Computed values

compound & space group & system & theory & remark & isotropic ²⁷Al HFCC [MHz] & b(²⁷Al) = (A$_∥$ − A$_{iso}$)/2 [MHz] \\
\hline
wurtzite AlN & P63mc & Si on Al's site next to interstitial N, charge +1, spin 1/2, about Cs symmetry, nucleus: Al with 4 N at 1.87 to 1.89 Å, 4.21 Å from the atom with the most spin, mean of 2 alike & DD-PBE0 on HSE06 geometries & the isotropic part lacks core polarization & 3.78 & 0.51 \\